Simulation summary

## initially bare Mo(110), then modified (added Cl: 4.8 per nm²), recoil ejection of MoCl2 from the surface, kick along the outward normal to the group MoCl2 as a whole with ligands that it shared with its neighbours, which has 10 Mo-Mo and 4 Cl-Mo bonds to the surface and whose Mo lies 1.82 Å below the highest atom, 0.84 nm² cell at 0 K, one trajectory after a recoil of 9.885 eV
r²SCAN molecular dynamics results
largest force drawing MoCl$_2$ back toward the surface: 4.85 eV/Å
MoCl$_2$ displacement along the outward normal at peak force: 0.860 angstrom
off-normal angle of the MoCl$_2$ trajectory as it gets clear of the surface: 13 deg
translational kinetic energy of MoCl$_2$ parallel to the surface at the moment of escape: 0.02 eV
internal kinetic energy of MoCl$_2$ at the moment of escape: 0.30 eV
kinetic energy of the substrate when the MoCl$_2$ group clears the surface: 0.62 eV